Simulation summary

| Crystal | Space group | Functional | Result |
|---|---|---|---|
| Li2S2O6 | R-3 | r²SCAN | volume 15.3 Å³/atom |
| BaCuSbSe3 | Cmcm | r2SCAN+rVV10 | density 6.06 g/cm³; energy above competing phases 24 meV/atom; cohesive energy 3.85 eV/atom |